Hf2TaS5Te (space group P1); r²SCAN+D3(BJ) (remark: doubtful: the cell's symmetry or starting geometry may have kept it from a lower structure); DOS within ~0.4 eV of EF: 0.328 states/eV per atom
In2AgSr (space group R-3m), (11-20)-oriented surface, 9.3 Å thin film; optPBE-vdW; DOS within ~0.2 eV of EF: 0.590 states/eV per atom
ordered Hf0.75Ti0.25SSe (space group Pm); TASK (remark: doubtful); me*: 0.77 m_e
GaPdMg (space group P-62m); r2SCAN; mean atomic volume: 16.2 A^3/atom
ordered YMo0.5W0.5As3 (space group Pm); PBE0; calculated bandgap energy: 0.59 eV
La2Pd3AlSi4 (space group P-4m2), neutral Si vacancy (site 1 of 3), 40-atom cell, from the pure elements; PBEsol; energy of formation: 1.71 eV
Ag4Hg2Sn2S5ClSe2 (space group Cm), far pair; vdW-DF2 (remark: doubtful: it includes the strain energy of another functional's geometry); pair association energy (negative favors association): -0.183 eV
ScTi2VO6 (space group R3), neutral Ti vacancy (site 1 of 2), 40-atom cell; HSE06; total spin magnetic moment of the cell: 12 μ_B; largest local magnetic moment (spin contribution): 2.206 μ_B
SnPdY (space group P31m); BLYP; DOS within ~0.4 eV of EF: 0.417 states/eV per atom
MnTi4Zr (space group C2/m), (1 1 0)-oriented surface, 7.8 Å thin film; HSE06; calculated bandgap energy: 0.00 eV
RuCo4Cu4 (space group I4/mmm); HSE06; calculated bandgap energy: 0.00 eV
Ga2InPtLa (space group P4/nmm), (1 0 0)-oriented surface, 4.4 Å thin film; PBEsol; DOS within ~0.2 eV of EF: 0.461 states/eV per atom
Cu2Co (space group P-6m2), (11-20)-oriented surface, 7.4 Å thin film; HSE06; workfunction: 4.27 eV
Sn4TiS9Se (space group P1), neutral sulfur vacancy (site 5 of 9), 30-atom supercell, referenced to the pure elements; r²SCAN+D3(BJ); energy of formation: 2.24 eV
Fe4Co3Ni9 (space group P-4m2); HSE06; DOS within ~0.4 eV of EF: 0.210 states/eV per atom; DOS spin polarization near EF: -11.11 %; largest local magnetic moment (spin contribution): 3.518 μ_B
Ga2AlIn2P3S3 (space group Pmm2); TASK; me*: 0.30 m_e
ordered Hg0.75Zn0.25S (space group P-43m), neutral native zinc interstitial, 32-atom supercell, referenced to the pure elements; HSE06 (remark: doubtful: it includes the strain energy of another functional's geometry); energy of formation: 1.19 eV
Mo2VC2 (space group R-3m), (11-20)-oriented surface, 10.3 Å thin film; HSE06 (remark: doubtful: it includes the strain energy of another functional's geometry); E_surf: 3.12 J m-2
Mg2NiCu (space group Fm-3m); optPBE-vdW; bulk modulus K: 78 GPa
Sr2P2O7 (space group C2/m); AM05; me*: 0.48 m_e
HfZrCu3 (space group Cmcm), (001) surface, 8.4 Å film; r²SCAN+SOC; calculated bandgap energy: 0.00 eV
Ru3Rh (space group Imm2); MACE-MPA-0 (machine-learned potential); lowest zone-center optical phonon frequency (negative if imaginary): 131.6 1/cm
SnHf2S4Se2 (space group Cm), neutral hafnium vacancy (site 1 of 2), 27-atom supercell; HSE06+D3(BJ); calculated maximum gap around the Fermi energy: 1.227 eV; calculated E_gap (HOMO-LUMO): 0.210 eV
Cs2U2O7 (space group C2/m), neutral O vacancy (4-fold site), 33-atom cell; HSE06 (remark: doubtful: differences from other cells or methods may come from unequal k-meshes, smearings or other settings); largest local magnetic moment (spin contribution): 0.810 μ_B